Q: What does TASK give for an atomically thin sheet of ScSCl (Pmmn) (2 layers)?
A: The ionisation energy is 7.25 eV.

Q: What does HISS give for the (010) surface of ordered Cd0.5Zn0.5Se0.5Te0.5 (Cc) (8.6 Å film)?
A: The ionisation energy is 6.28 eV.